Computed values

dual cation-doped m-Hf0.5Zr0.5O2 (P21/c) with Al on 6.25% and Y on 6.25% of cation sites and charge-compensating vacancies on 3.12% of O sites, cell and ions relaxed to zero stress, single Hf14Zr14Al2Y2O62 SQS cell / LDA (remark: not checked against measurements) / min(a_pc, b_pc, c_pc): 5.097 angstrom / median of the three pseudocubic lattice parameters: 5.142 angstrom / longest pseudocubic lattice parameter: 5.226 angstrom
Lu/Ta co-doped orthorhombic Pbcn HfO2 with 6.25% Lu and 6.25% Ta on the cation sites, cell and ions relaxed to zero stress, single Hf28Lu2Ta2O64 SQS cell / LDA (remark: not checked against measurements) / min(a_pc, b_pc, c_pc): 4.884 angstrom / median of the three pseudocubic lattice parameters: 5.151 angstrom / longest pseudocubic lattice parameter: 5.651 angstrom
tetragonal (P42/nmc) phase of HfO2 doped with Sc on 6.25% of cation sites, with 1.56% of the O sites vacant for charge compensation, cell and ions relaxed to zero stress, single Hf30Sc2O63 SQS cell / r2SCAN+rVV10 (remark: not checked against measurements) / min(a_pc, b_pc, c_pc): 5.047 angstrom / median of the three pseudocubic lattice parameters: 5.047 angstrom / longest pseudocubic lattice parameter: 5.151 angstrom
La/Al co-doped HfO2 (6.25/6.25 cat.%, antipolar o-phase, Pbca) with 3.12% of its O sites vacant for charge balance, cell and ions relaxed to zero stress, single Hf28La2Al2O62 SQS cell / r2SCAN+rVV10 (remark: not checked against measurements) / min(a_pc, b_pc, c_pc): 5.027 angstrom / median of the three pseudocubic lattice parameters: 5.096 angstrom / longest pseudocubic lattice parameter: 5.187 angstrom
P42/nmc Al:HfO2 (12.5% Al on the cation sublattice, 3.12% compensating V_O on the O sublattice, dopants filling adjacent (010) cation planes in sequence, indexed in the polar-phase cell), no applied stress or strain, modeled with a Hf28Al4O62 cell / PBEsol (remark: not checked against measurements) / min(a_pc, b_pc, c_pc): 5.005 angstrom / median of the three pseudocubic lattice parameters: 5.044 angstrom / longest pseudocubic lattice parameter: 5.103 angstrom
tetragonal (P42/nmc) phase of ZrO2 doped with Er on 6.25% of cation sites, with 1.56% of the O sites vacant for charge compensation, cell and ions relaxed to zero stress, single Zr30Er2O63 SQS cell / HSE06 (remark: not checked against measurements) / min(a_pc, b_pc, c_pc): 5.090 angstrom / median of the three pseudocubic lattice parameters: 5.096 angstrom / longest pseudocubic lattice parameter: 5.181 angstrom
tetragonal (P42/nmc) Hf0.5Zr0.5O2 with N on 3.12% of the anion sites and compensating vacancies on 1.56% of the O sites, stress-free, one quasi-random Hf16Zr16O61N2 cell / r2SCAN (remark: not checked against measurements) / min(a_pc, b_pc, c_pc): 5.082 angstrom / median of the three pseudocubic lattice parameters: 5.089 angstrom / longest pseudocubic lattice parameter: 5.192 angstrom
tetragonal (P42/nmc) HfO2 with Sc on 6.25% of the cation sites and F on 3.12% of the anion sites, stress-free, one quasi-random Hf30Sc2O62F2 cell / r2SCAN (remark: not checked against measurements) / min(a_pc, b_pc, c_pc): 5.064 angstrom / median of the three pseudocubic lattice parameters: 5.068 angstrom / longest pseudocubic lattice parameter: 5.206 angstrom
Sr-doped antipolar orthorhombic Pbca HfO2 with 6.25% Sr on the cation sites and 3.12% charge-compensating O vacancies on the O sites, cell and ions relaxed to zero stress, single Hf30Sr2O62 SQS cell / LDA (remark: not checked against measurements) / min(a_pc, b_pc, c_pc): 4.986 angstrom / median of the three pseudocubic lattice parameters: 5.076 angstrom / longest pseudocubic lattice parameter: 5.156 angstrom
tetragonal (P42/nmc) HfO2, clamped to the polar phase's (101) plane at +1% biaxial strain, in its own lowest orientation / LDA (remark: not checked against measurements) / min(a_pc, b_pc, c_pc): 5.008 angstrom / median of the three pseudocubic lattice parameters: 5.027 angstrom / longest pseudocubic lattice parameter: 5.118 angstrom
Ga+Ta co-substituted Hf0.5Zr0.5O2 with the tetragonal P42/nmc structure (cation-site fractions: 12.5% Ga, 12.5% Ta), cell and ions relaxed to zero stress, single Hf12Zr12Ga4Ta4O64 SQS cell / LDA (remark: not checked against measurements) / min(a_pc, b_pc, c_pc): 4.981 angstrom / median of the three pseudocubic lattice parameters: 4.985 angstrom / longest pseudocubic lattice parameter: 5.149 angstrom
tetragonal (P42/nmc) HfO2 with Ba on 3.12% of the cation sites and compensating vacancies on 1.56% of the O sites, clamped to the polar phase's (111) plane at +3% biaxial strain, in its own lowest orientation, one quasi-random Hf31BaO63 cell / r2SCAN+rVV10 (remark: not checked against measurements; the tetragonal cell is distorted, and is tetragonal only on average) / min(a_pc, b_pc, c_pc): 5.123 angstrom / median of the three pseudocubic lattice parameters: 5.142 angstrom / longest pseudocubic lattice parameter: 5.232 angstrom
P42/nmc tetragonal Hf0.5Zr0.5O2 containing 9.38% silicon on the metal sites, cell and ions relaxed to zero stress, single Zr15Hf14Si3O64 SQS cell / LDA (remark: not checked against measurements; the tetragonal cell is distorted, and is tetragonal only on average) / min(a_pc, b_pc, c_pc): 4.983 angstrom / median of the three pseudocubic lattice parameters: 4.993 angstrom / longest pseudocubic lattice parameter: 5.148 angstrom
Ca-doped antipolar orthorhombic Pbca ZrO2 with 3.12% Ca on the cation sites and 1.56% charge-compensating O vacancies on the O sites, coherent with the (111) plane of the polar phase at -3% biaxial strain, in its own most stable orientation, one SQS supercell (Zr31CaO63) / LDA (remark: not checked against measurements) / min(a_pc, b_pc, c_pc): 4.948 angstrom / median of the three pseudocubic lattice parameters: 5.006 angstrom / longest pseudocubic lattice parameter: 5.154 angstrom
Ti-doped Pbcn Hf0.5Zr0.5O2 (6.25 cat.% Ti), coherent with the (001) plane of the polar phase at -1% biaxial strain, in its own most stable orientation, one SQS supercell (Hf15Zr15Ti2O64) / r2SCAN+rVV10 (remark: not checked against measurements) / min(a_pc, b_pc, c_pc): 4.968 angstrom / median of the three pseudocubic lattice parameters: 5.190 angstrom / longest pseudocubic lattice parameter: 5.630 angstrom
Si+Ti co-substituted HfO2 with the tetragonal P42/nmc structure (cation-site fractions: 3.12% Si, 3.12% Ti), cell and ions relaxed to zero stress, single Hf30SiTiO64 SQS cell / r2SCAN+rVV10 (remark: not checked against measurements; the tetragonal cell is distorted, and is tetragonal only on average) / min(a_pc, b_pc, c_pc): 5.040 angstrom / median of the three pseudocubic lattice parameters: 5.041 angstrom / longest pseudocubic lattice parameter: 5.184 angstrom